crystal, symmetry, case, method, remark, result
Ba2CaAu, P4/mmm, on the lattice of Ba2SrAu, r²SCAN, -, basal-plane resistivity scaling figure of merit (ρ0λ) 18.32 10⁻¹⁶ Ω m²; out-of-plane (c-axis) ρλ product 26.10 10⁻¹⁶ Ω m²
trigonal PbClI, P3m1, using the CaClI cell parameters, rVV10, without LO-TO splitting, highest-frequency Γ mode without LO–TO splitting 172 cm-1
D022 TaNi3, -, -, HSE, -, calculated E_gap 0.00 eV
monoclinic K3YLu2Te6, C2/m, -, r2SCAN-L, -, formation energy from the elements -1.55 eV atom⁻¹